Task: estimate the DFT (r2SCAN) result for MgBe2P2 [P-3m1] (at 300 K).
Answer: cutoff frequency for 50% of the phonon heat transport 142 1/cm and cutoff frequency for 90% of the phonon heat transport 267 1/cm

Q: What does r²SCAN+U give for Mg2NiO4 [No. 74] (at 300 K)?
A: The cutoff frequency for 50% of the phonon heat transport is 97 1/cm and the cutoff frequency for 90% of the phonon heat transport is 239 1/cm.